DFT results

W at the coincidence interface of Rh(111) with Si-terminated 3C-SiC(111) (most stable site, one solute atom per 0.75 nm², matched at 4:3 surface cells, rotated by 30°, SiC strained by 0.7% and 0.7%) was studied in r2SCAN (remark: an idealized interface, with no sites tried inside the SiC), where its solute-to-nearest-Rh distance for the W solute equals 2.63 angstrom, its net atomic charge of the W solute (Bader) equals 1.18 e, its Hirshfeld magnetic moment on the W solute atom equals 0.00 Bohr magnetons and its atomic volume of the W solute (Voronoi) equals 13.5 Å^3.